CaMgRh<sub>2</sub>B<sub>2</sub> in No. 164 / r2SCAN / volume: 15.3 A^3/atom